DFT results

| Formula | System | Method | Remark | Result |
|---|---|---|---|---|
| missing O atom near the interface of amorphous HfO2 with amorphous InGa3Zn2O8 | at a depth of 6.3 Å in amorphous InGa3Zn2O8 from interface 1 | r2SCAN meta-GGA | one site in one model; a metastable level in HSE06; the glass itself may hold the carrier; the same calculation in HSE06 missed its lab check | (+1/0) charge transition level above the VBM of amorphous InGa3Zn2O8 0.59 eV |
| V_O with added H near the a-Al2O3/a-InGa3Zn2O8 interface | at a depth of 1.1 Å in amorphous InGa3Zn2O8 from interface 1 | HSE06 hybrid DFT | one site in one model; one charge is only metastable; the passivant doesn't stay bonded at the defect; includes a wider rearrangement of the stack; an unsure charge correction; this method missed its lab check | (+3/+2) charge transition level above the VBM of amorphous InGa3Zn2O8 4.16 eV |